First-principles data

Formula	Symmetry	System	Method	Result
In2AlP2Sb	I-4m2, No. 119	-	PW91	lowest optical phonon at the zone centre (negative if imaginary) 44.97 cm⁻¹
zinc-blende CdTe	F-43m	+3.6% uniaxial strain along [001]	PBEsol	lowest optical phonon at the zone centre (negative if imaginary) 138.9 cm⁻¹
PbCdTe2	R-3m, No. 166	-	r²SCAN	lowest optical phonon at the zone centre (negative if imaginary) 37.74 cm⁻¹
zinc(II) oxide	-	at 2 gigapascals	PBEsol	lowest optical phonon at the zone centre (negative if imaginary) 92.46 cm⁻¹
GeSi2	C2/m, No. 12	under biaxial strain of +3% in the (001) plane	Tersoff (force field)	lowest optical phonon at the zone centre (negative if imaginary) 149.5 cm⁻¹
bismuth(III) telluride	-	isolated sheet, -0.5% in-plane biaxial strain	PET-OMat-S+D3(BJ) (machine-learned potential)	lowest optical phonon at the zone centre (negative if imaginary) 35.76 cm⁻¹
CdZnSeTe	P3m1, No. 156	uniaxial [11-20] strain of -0.8%	PBEsol	lowest optical phonon at the zone centre (negative if imaginary) 37.92 cm⁻¹
gallium(II) selenide	-	isolated sheet, +2.25% in-plane biaxial strain	r²SCAN	lowest optical phonon at the zone centre (negative if imaginary) 55.66 cm⁻¹
Ba2PbTiO6	Fm-3m, No. 225	-	PBEsol	lowest optical phonon at the zone centre (negative if imaginary) 45.83 cm⁻¹; mean electronic relative permittivity 6.140; long-wavelength refractive index (mean over directions) 2.478; birefringence (extraordinary less ordinary index) 0.000
AgLiCl2	R-3m, No. 166	uniaxial [0001] strain of -0.5%	MACE-MPA-0+D3(BJ) (machine-learned potential)	lowest optical phonon at the zone centre (negative if imaginary) 74.42 cm⁻¹
Sr2ZrRuO6	I4/m, No. 87	-	MACE-MPA-0 (machine-learned potential)	lowest optical phonon at the zone centre (negative if imaginary) -44.34 cm⁻¹
beta-MoGe2	I4/mmm	-	PBEsol	lowest optical phonon at the zone centre (negative if imaginary) 194.1 cm⁻¹
CaSrHg2	Fm-3m, No. 225	-	PET-OMAD-S (machine-learned potential)	lowest optical phonon at the zone centre (negative if imaginary) 49.65 cm⁻¹
rock-salt BaSe	Fm-3m	+0.8% biaxial strain in the (001) plane	PBE	lowest optical phonon at the zone centre (negative if imaginary) 93.70 cm⁻¹
La2RuAlO6	P4/mmm, No. 123	-	PET-OMat-S (machine-learned potential)	lowest optical phonon at the zone centre (negative if imaginary) -72.67 cm⁻¹
K2LaAlTe4	C2/m, No. 12	-	PBE	lowest optical phonon at the zone centre (negative if imaginary) 40.91 cm⁻¹